First-principles data

| Compound | Space group | Method | Computed least direct gap [eV] |
|---|---|---|---|
| BaIn2Te4 | Cccm | HSE06 hybrid DFT | 1.88 |